Calculated properties

Calculations on Hf2ZrS4Se2 (space group Cm, no. 8) with r2SCAN+rVV10 (remark: doubtful: it includes the strain energy of another functional's geometry) yield an energy of formation of -1.8 eV per atom.